Calculated properties

Task: estimate the r2SCAN+D3(BJ)-ATM result for a (100)-oriented surface of Nb3Rh7 in No. 12 (film thickness 20.6 Å).
Answer: work function 4.00 eV

Task: estimate the HSE06 result for a slab cut parallel to the (100) plane of Sr6MgAg (approximately 9 Å in thickness, {110}-oriented in the parent tetragonal frame, zinc in place of the outermost magnesium).
Answer: work function 2.57 eV

Task: estimate the PBEsol result for a (110)-oriented surface of Zr5Fe4Co in No. 123 (film thickness 4.4 Å).
Answer: work function 3.76 eV

Q: What does BEEF-vdW give for a (100)-oriented surface of ScGaAl in No. 62 (film thickness 9.9 Å)?
A: The work function is 3.06 eV.